| compound | space group | case | theory | remark | result |
|---|---|---|---|---|---|
| cubic GaAs | - | Pt on the Ga site, charge +1, spin 1, about Cs symmetry, nucleus: As with 4 Ga at 2.45 to 2.46 Å, 6.2 Å from the atom with the most spin, mean of 2 alike, the higher in isotropic coupling's size of 2 such | DD-PBE0 on HSE06 geometries | the ground state is unsure; sensitive to the k-mesh; the isotropic part lacks core polarization | ⁷⁵As isotropic hfcc 23.4 MHz; ⁷⁵As anisotropic HFCC (A∥ − A$_{iso}$)/2 4.68 MHz |
| the reaction W(C2H4)Br* → WBr* + C2H4* on W(110) | - | - | RPBE//rev-vdW-DF2 | - | activation energy from the adsorbed reactant 1.37 eV |
| NH$_2$NH on the (110) surface of molybdenum precovered with 3.6 PF$_3$ species per nm² | - | in-plane cell area 1.12 nm² | rev-vdW-DF2 | - | smallest bond length between N of the adsorbate and Mo of the surface 2.16 angstrom; N–H bond distance in the adsorbate 1.03 angstrom; d(N–N) in the adsorbate 1.46 angstrom |
| aminated monoclinic HfO$_2$(001) with 3.8 bridging NH$_2$ and 3.8 bridging OH per nm² | - | band of the antisymmetric C-H stretch of CH3 bonded to Si (6 modes per cell) at the reacting site after the step N-H* + SiMe3(NMe2) → N-SiMe3* + HNMe2, in-plane cell area of 1.1 nm² | r2SCAN+rVV10 | such values missed their lab check in r2SCAN+rVV10; the product may have lower forms | harmonic wave number of the lowest-energy mode in the band 3074 1/cm; harmonic wavenumber of the highest mode in the band 3103 1/cm |
| oxygen vacancy with incorporated sulfur near the interface between amorphous Al$_2$O$_3$ and the amorphous In$_3$GaZn$_2$O$_8$ beneath it | - | 0.4 Å from interface 1 on the amorphous Al$_2$O$_3$ side | TASK | one site in one model; a metastable level in HSE06; the glass itself may hold the carrier; the passivant doesn't stay bonded at the defect; includes a wider rearrangement of the stack; its depth differs with its charge; the same calculation in HSE06 missed its lab check | thermodynamic transition level ε(+6/+5) relative to the valence band maximum of amorphous In$_3$GaZn$_2$O$_8$ 0.58 eV |
| HfZrO4 | Pc | Fe on Hf's site, net spin 6 μB at charge 0 and 5 μB at charge -1 | DD-r2SCAN | the same atoms are lower as another defect; the spin is unsure; the carrier changes its orbital on the way; the host also self-traps holes; from an extrapolated curve; such barriers missed their lab check, and real ones can be far lower | ΔE$_b$ for hole capture, q = -1 (classical, from potential energy curves along the configuration coordinate) 0.00 eV |
| aqueous oxidation of the Si-H bond in SiF$_3$-H by H$_2$O$_2$ with HF | - | 3 more explicit waters, c(etchant) = 1 mol/L, etchant preassembled, oxidation in multiple steps | ωB97M-V/SMD//B3LYP-D4 | this method missed its lab check; the change with temperature is unreliable | Gibbs free energy barrier at 80 °C (largest rise from the reactants or any preceding minimum) 89.4 kJ/mol; log₁₀(k$_{TST}$/s⁻¹) per bond (80 °C, [preassociated etchant] = 1 M) -0.4 |
| Al(N(CH$_3$)$_2$)2F adsorbed on the Al/Ru-terminated RuAl(110) surface | - | - | RPBE//rev-vdW-DF2 | the same calculation in rev-vdW-DF2 missed its lab check | adsorbate binding energy (negative = attractive) -1.18 eV; ΔE$_f$ (vs. Al(s), CH$_4$(g), NH$_3$(g), HF(g), H$_2$(g)) 1.80 eV |
| β-Ga2O3 | C2/m | Sr on Ga's site, charge 0, spin 1/2, on the Ga site with 6 O at a mean 2.00 Å, about C1 symmetry, nucleus: Ga with 6 O at 1.93 to 2.06 Å, 4.1 Å from the atom with the most spin | DD-PBE0 on HSE06 geometries | a lower, rearranged state exists; the isotropic part lacks core polarization | isotropic hyperfine parameter a(⁶⁹Ga) -28.0 MHz; b(⁶⁹Ga) (axial hf term, A∥ = a + 2b) 1.98 MHz |
| rearranged form of amorphous SiO2 with free OH, then modified (added HF: 0.7 per nm²) | - | recoil ejection of SiF(OH) from the surface, kick along the outward normal to the group SiF(OH) as a whole, which has 2 Si-O bonds to the surface and whose Si lies 1.39 Å below the highest atom, 1.45 nm² cell at 0 K, one trajectory after a recoil of 18.65 eV, the departing fragment being the kicked atoms with any ligands that hung on them, less any that have broken away | r2SCAN molecular dynamics | a learned potential made the glass | surface-ward force on the departing fragment at 7.19 fs 7.58 eV/Å; surface-ward force on the departing fragment at 15.5 fs 9.12 eV/Å; surface-ward force on the departing fragment at 23.93 fs 8.89 eV/Å; surface-ward force on the departing fragment at 36.54 fs 8.51 eV/Å; surface-ward force on the departing fragment at 61.71 fs -0.21 eV/Å; surface-ward force on the departing fragment at 103.71 fs 0.86 eV/Å |
| diffusion of the pair of substitutional Ni and a vacancy on Cu sites in bulk θ-CuAl2 | - | - | GGA-PBEsol | not checked against measurements; a path might leave an antisite behind | migration energy 1.51 eV |
| Mn substituting for Si at the (111) twin boundary in MnP-type NiSi | - | one solute atom per 1.14 nm² | r²SCAN | not checked against measurements | solute segregation energy to the energetically preferred site from a substitutional site in bulk NiSi (negative if bound) 0.01 eV |
| amorphous In-Ga-Zn-O (In:Ga:Zn = 1:4:1) | - | Ga atom (bonded to 4 O at 1.80 to 1.85 Å), sample 3, generated by quenching, no defect introduced | r2SCAN with semicore states | such values missed their lab check; a learned potential made the glass | gallium-71 quadrupolar coupling C_Q -10.9 MHz |
| Si$_4$O$_5$N$_2$/Si(001) | - | added S atom (bonded to 1 H at 1.33 Å and 1 Si at 2.13 Å with an angle of 93°; 0.4 Å into the amorphous Si4O5N2 from the interface) at a Si dangling bond (backed by three Si, a model of the Pb1 centre) with added SH (charge 0; 0.4 Å into the Si from the interface) in a stack | PBEsol ΔSCF on HSE06 geometries | atoms' shifts narrowly missed their lab check; one small model of the interface | S 2p3/2 peak position in binding energy (zero at the Si VBM, one-point experimental calibration) 161.92 eV |
| Al(CH$_3$O)I$_2$* on Al-terminated D0₂₃ (tI16) ZrAl$_3$(110) | - | - | rev-vdW-DF2 | - | ΔZPVE on adsorption 0.02 eV; Bader charge on the adsorbate (net) -1.18 e; adsorbate-induced work function change, one adsorbate per 1.47 nm² 0.05 eV; highest harmonic wavenumber of the adsorbate 3013 1/cm |
| gaseous RuS | - | name: ruthenium monosulfide | binary-encounter-Bethe (BEB) theory on G0W0 levels//ωB97X-D3(BJ) | not checked against measurements | total electron-impact ionization cross section at 70 eV 11.4 Å²; total electron-impact ionization cross section at 100 eV 10.8 Å²; total electron-impact ionization cross section at 200 eV 8.35 Å²; total electron-impact ionization cross section at 500 eV 4.83 Å²; total electron-impact ionization cross section at 1000 eV 2.91 Å² |
| interstitial F at the coincidence interface of C54 TiSi2(001) with N-terminated wurtzite AlN(000-1) | - | 1 solute per 0.79 nm², 4:9 surface-cell coincidence, twist 0.1°, AlN strain 2.5% and 1.9%, axes set so that a < b < c | r²SCAN | not checked against measurements; an idealized interface, with no sites tried inside the AlN; the fracture surfaces are metastable; a lower, rearranged form on a fracture surface isn't counted; the conductor would break within itself first | ΔE$_{FS}$ of an interstitial solute, bulk TiSi$_2$ site to TiSi$_2$ fracture surface (negative if bound) -5.38 eV |
| gas-phase reaction Rh(Me-amd)3 + H2 → RhH(Me-amd)2 + HMe-amd | - | Me-amd: N,N'-dimethylacetamidinato | ωB97M-V//PBE0-D3(BJ) | not checked against measurements | free energy change ΔG for the reaction at 500 K, 1 bar -6 kJ/mol; free energy change ΔG for the reaction at 700 K, 1 bar -22 kJ/mol |
| reaction Ti(CH3)2Cp2* → Ti(CH3)Cp2* + CH3* on Si-terminated C54-TiSi2(111) precovered with 13.2 H per nm² | - | in-plane cell area 1.82 nm² | harmonic transition-state theory on r2SCAN+rVV10//rev-vdW-DF2 | the same calculation in rev-vdW-DF2 missed its lab check on clean surfaces' barriers; the layer has a lower arrangement that the search missed; the surface itself rearranges; counts from the reactant's rearranged layer; the top may be too high, as its layer is in a higher form than the reactant's; the search may have missed a lower arrangement of the layer; may include a further rebuilding of the surface; any barrier to entering the layer is left out; only an estimate, as no saddle converged; may be too fast, as any rise to the separated fragments isn't counted | log10 of the reactive sticking coefficient at 300 °C, neglecting site blocking by the layer -8.5 |
| hydrogenated amorphous SiCN with 21 atomic percent hydrogen (simulated as Si$_{46}$N$_{32}$C$_{26}$H$_{28}$) | - | reaction Si-H + H2 → Si-H + H2 of one molecule with one Si-H bond, H bound to 1 Si is displaced from Si with 1 H and 3 N ligands, at a single representative 1.46 Å bond | transition-state theory on r2SCAN+rVV10 | not checked against measurements; the glass is a bond-switching model; other bonds change too; this glass's gap and easiest reactions may be those of defects; no tunnelling or back reaction | log10 of the first-order rate constant in s⁻¹ at 400 °C for a molecule adjacent to the bond -5.5; log10 of the rate in s⁻¹, normalized per bond, at the equilibrium gas loading for 1 bar and 400 °C -12.1; log10 of the first-order rate constant in s⁻¹ at 900 °C for a molecule adjacent to the bond 1.7; log10 of the rate in s⁻¹, normalized per bond, at the equilibrium gas loading for 1 bar and 900 °C -4.2 |
| a-Al$_2$O$_3$/a-InGaZn$_4$O$_7$ stack | - | O atom (bonded to 3 Al at 1.73 to 1.96 Å; 5.4 Å into the amorphous Al2O3 from the interface) in a stack | PBEsol ΔSCF on HSE06 geometries | atoms' shifts narrowly missed their lab check; one small model of the interface | ΔBE(O 1s) vs. the amorphous Al$_2$O$_3$ interior mean 0.09 eV; ΔE$_B$(O 1s, initial state) relative to the amorphous Al$_2$O$_3$ interior mean 0.01 eV; total minus initial-state O 1s core-level shift (both relative to the mean line inside the amorphous Al$_2$O$_3$) 0.08 eV |
| polar Pca2₁ Hf$_{0.25}$Zr$_{0.75}$O$_2$ containing Sr on 3.12% of cation sites together with compensating O-site vacancies on 1.56% of O sites | - | no applied stress, one quasirandom Zr$_{24}$Hf$_7$SrO$_{63}$ supercell, lowest-energy route found for polarity inversion of 32 f.u., path unconstrained | r2SCAN+rVV10 | not checked against measurements | polarisation switching barrier 34.8 meV per formula unit |
| GaSb:C (F-43m, N_C = 5.5×10²⁰ cm⁻³, 3.12% of Sb sites) | - | periodic dopants (q = 0), undoped r2SCAN+rVV10 cell | r²SCAN | - | average linear lattice expansion if the cell were free to relax -0.809 %; linear lattice strain per unit dopant concentration -14.72 Å³ |
| cobalt silicide CoSi$_2$ | Fm$\bar{3}$m, #225 | one extra Ge atom, kick-out configuration on an Co site | r²SCAN | not checked against measurements; probably only metastable against splitting into two defects | relative formation energy of Ge (most stable site = 0) under extreme Co-rich conditions, at which a native defect forms at no energy cost 1.57 eV; relative formation energy of Ge (most stable site = 0) under extreme Si-rich conditions, at which a native defect forms at no energy cost 1.32 eV; defect formation energy relative to the lowest-energy Ge site, with chemical potentials halfway between their extremes 1.34 eV |